| Compound | Space group | Theory | Mean density of states in a window of roughly ±0.4 eV centred on E$_{F}$ [states/eV per atom] | Degree of spin polarisation around E$_{F}$ [%] | Largest atomic spin magnetic moment [Bohr magnetons] |
|---|---|---|---|---|---|
| monoclinic TaVSe$_{5}$ | P2/m, monoclinic | SCAN | 0.432 | 29.22 | 1.322 |